DFT results

r²SCAN molecular dynamics run on (0001) surface of α-quartz SiO2 with 9.7 geminal silanols per nm², after 9.7 OH/nm² have been substituted by Cl, one impact of a neutral 25 eV Ar atom, polar angle 0°, aim 0.1 Å from highest Si, trajectory clearing Cl at 1.5 Å above the top by 1.31 Å and Si at the top by 0.10 Å, T_slab = 0 K, depth origin at the host's highest atom, positive downward (remark: one trajectory, not a mean) finished: kinetic energy of the slab (at 517.2 fs) = 4.35 eV
r²SCAN molecular dynamics run on H-terminated Si(100)-(2×1) (one H per dimer atom), one impact of a neutral 5 eV H atom, θ_i = 0°, b = 1.92 Å from Si at −1.2 Å and 0.14 Å from Si at −2.5 Å relative to the top, T_slab = 0 K, depth positive below the host's top atom and negative above (remark: one trajectory, not a mean) finished: kinetic energy of the slab (at 76.6 fs) = 0.33 eV